dmap + HCOOH → Hdmap + HCOO, all adsorbed on Cu(111), Hdmap: 1-dimethylamino-2-propanol, dmap: 1-dimethylamino-2-propoxide
functional: harmonic transition-state theory on optB88-vdW//rev-vdW-DF2
remark: the same calculation in rev-vdW-DF2 missed its lab check on barriers; no saddle, as the path falls straight to the products
log₁₀(k1/s⁻¹), forward step, per site with θ = 1 for each adsorbed reactant, T = 200 °C: 13.0
log₁₀(k1/s⁻¹), forward step, per site with θ = 1 for each adsorbed reactant, T = 300 °C: 12.9
log₁₀(k1/s⁻¹), forward step, per site with θ = 1 for each adsorbed reactant, T = 400 °C: 12.8
base-10 logarithm of the per-site reverse rate constant in s⁻¹ at 300 °C and unit coverages: 11.5

α-cristobalite SiO2(101) surface with 4.9 single silanol groups/nm², reaction O-H* + Al(NMe2)3 → O-Al(NMe2)2* + HNMe2 (first ligand exchange), computational cell spanning 1.63 nm^2
functional: rev-vdW-DF2//r2SCAN+rVV10
remark: r2SCAN+rVV10 missed its lab check on barriers; no saddle was found; the barrier from the intact adsorbed state is unknown; the path ends above the lowest product, and the step's own rise may be far lower
effective activation barrier E_eff (maximum height of any state above any preceding state, desorption included): 1.75 eV

short-circuited VN(111)/Zn0.67Mg0.33O(0001)/VN(111) capacitor with a wurtzite film and V-terminated electrodes, single-domain film of 8 cation layers, zigzag-chain ordering of the minority cation, NaCl-type VN coherently strained to the film
functional: LDA on r2SCAN+rVV10 geometries
remark: the same calculation in HSE06 missed its lab check; an electrode reconstructed; an interface reacted; carriers spilled into the film in r2SCAN+rVV10, so barriers and fields reflect a pinned band edge, not the interface
n-type Schottky barrier with polarisation pointing away from the interface: -1.20 eV
conduction-band offset from the electrode Fermi level (P toward the interface): 0.11 eV
hole Schottky barrier height with polarization pointing away from the interface: 2.83 eV
φBp at the interface where P points from the film into the electrode: 1.52 eV

amorphous oxide with a metal composition of In:Ga:Zn = 2:1:3, O atom (neighbours Ga at 1.86 Å (which has 4 O), Zn at 1.96 Å (4 O), Zn at 2.05 Å (4 O), In at 2.26 Å (6 O)), defect-free quenched configuration #3, spectral broadening 1 eV, measured ZnO peak used as the energy calibration standard
functional: r2SCAN with half a core hole
remark: such values missed their lab check; a learned potential made the glass
oxygen K-edge XAS onset (0.25 Mb cross-section threshold): 532.42 eV
centre of gravity of the oxygen K-edge X-ray absorption spectrum over 528–548 eV: 538.91 eV
position of the 1st of 2 absorption peaks at the O K edge: 534.7 eV
O K-edge NEXAFS peak energy (2nd peak out of 2): 537.8 eV

(110) CuCl surface, ligand transfer Cl* + Hacnac → acnac* + HCl (acnac = 4-iminopent-2-en-2-olate), which hands acnac to a top Cu atom (originally bonded to 3 Cl), in-plane supercell area: 1.60 nm2
functional: rev-vdW-DF2//r2SCAN+rVV10
remark: r2SCAN+rVV10 missed its lab check on barriers; no saddle was found; other bonds change too; the product has a lower form; the whole slab distorted, so it may not be the real surface
ΔE‡ relative to the adsorbed state: 2.28 eV

diamond-cubic Ge (Fd-3m, cubic), (V_Ge + H_i) complex, at the measured lattice, charge 0, spin 1/2, about Cs symmetry, nucleus: Ge with 4 Ge at 2.45 to 2.48 Å, 2.48 Å from the atom with the most spin, mean of 2 alike
functional: r2SCAN on HSE06 geometries
remark: probably depends on the cell's size; sensitive to the k-mesh
spin density integrated over the atom's Voronoi cell: 0.040 electrons

gas-phase reaction Ti(nPr)(OMe)3 → Ti(OMe)3 + nPr
functional: PBE0-D3(BJ)
reaction entropy change at 298 K, 1 bar: 198 J/(mol K)

MgO (Fm-3m, cubic), Hg_Mg center, charge +2, spin 1, about Oh symmetry
functional: r2SCAN on HSE06 geometries
spin population summed over all Hg atoms: 0.39 electrons
spin population summed over all Mg atoms: 0.00 electrons
spin population summed over all O atoms: 1.61 electrons

reaction Ru(Me-amd)2(CO)2* → Ru(CH3NC(CH3)NCH2)(Me-amd)(CO)2* + H* on Ru(10-15) precovered with 1.8 Me-amd per nm², 1.69 nm² cell, Me-amd: N,N'-dimethylacetamidinate
functional: optB88-vdW//rev-vdW-DF2
remark: the same calculation in rev-vdW-DF2 missed its lab check on clean surfaces' barriers
Ea from the adsorbed reactant: 0.82 eV
Ea,app (from the gas-phase reactant): -3.28 eV

wurtzite AlN (P63mc, hexagonal), Pd_Al center, charge +2, spin 1/2, about Cs symmetry, nucleus: Al with 4 N at 1.86 to 1.90 Å, 3.21 Å from the atom with the most spin, mean of 2 alike
functional: PBEsol on HSE06 geometries
²⁷Al nuclear quadrupole coupling constant (NQCC): 5.00 MHz
spin density integrated over the atom's Voronoi cell: 0.011 electrons

gas-phase abstraction MoHCp(CO)3 + Cl → MoCp(CO)3 + HCl
functional: ωB97M-V//ωB97X-D3(BJ)
remark: this method missed its lab check on transition metals' reaction enthalpies
ΔHr(T = 298 K): -147.2 kJ mol⁻¹
Gibbs free energy of the products relative to the reactants at 100 °C and 1 bar: -160.7 kJ mol⁻¹
Gibbs free energy of the products relative to the reactants at 200 °C and 1 bar: -164.1 kJ mol⁻¹
Gibbs free energy of the products relative to the reactants at 300 °C and 1 bar: -167.3 kJ mol⁻¹
Gibbs free energy of the products relative to the reactants at 400 °C and 1 bar: -170.3 kJ mol⁻¹

F on O's site in amorphous InGaZnO4 of low density (4.75 g/cm³), at an O site originally bonded to Zn at 1.95 Å, Zn at 2.00 Å, Zn at 2.05 Å, In at 2.06 Å
functional: HISS
remark: a learned potential made the glass; not checked against measurements; one site in one model
Fermi level, counted upwards from the conduction band minimum, at which the ion takes two electrons and parts into a neutral O vacancy and a distant ion (charge +1): 0.35 eV

(-111) surface of monoclinic HfO2, hydroxylated with 2.3 terminal and 2.3 bridging OH per nm², reaction O-H* + Ge2H6 → O-GeH3* + GeH4 (first ligand exchange; GeH3 = germyl), computational cell spanning 1.31 nm^2
functional: r2SCAN+rVV10
post-reaction bond distance R(Ge-O) of the newly formed bond: 1.75 Å

the second transition state in the aqueous cleavage of the Mo-O bond of MoO2(OH)-OMoO2OH (a cluster model of MoO3) by NH2OH (by its O), 3 further explicit waters, etchant at 1 mol/L, a path on which the metal first binds the new group; at this point: Mo-O breaks
functional: ωB97M-V/SMD//B3LYP-D4
Mo–O(leaving group) Wiberg bond index: 0.04
IAO charge on the central Mo atom: 1.90 e
IAO atomic charge on the departing O atom: -0.78 e

4H-CSi (P63mc, hexagonal), defect pair of a Cl-on-C substitution and a vanadium-on-Si substitution, 4H polytype, charge +2, spin 1, on the quasi-cubic site of C and the quasi-cubic site of Si, about C3v symmetry, nucleus: Si with 4 C at 1.89 to 1.96 Å, 4.37 Å from the atom with the most spin
functional: DD-PBE0 on HSE06 geometries
remark: the isotropic part lacks core polarization
isotropic hyperfine constant a(²⁹Si): 2.12 MHz
²⁹Si anisotropic HFCC A_aniso (A∥ = A_iso + 2A_aniso): 0.25 MHz

amorphous indium gallium oxide with an atomic In:Ga ratio of 1:1, O atom (bonded to 1 In and 2 Ga; 2.39 Å from the defect) at interstitial H (charge +1; as a hydroxyl; nearest metals In at 2.5 Å, Ga at 2.5 Å, Ga at 2.7 Å, Ga at 3.1 Å and Ga at 3.1 Å)
functional: DFT-r2SCAN
remark: such values missed their lab check; a learned potential made the glass; includes a lasting rearrangement of the glass
¹⁷O NMR quadrupolar coupling parameter C_Q: 3.59 MHz
asymmetry ηQ of the quadrupole coupling tensor: 0.85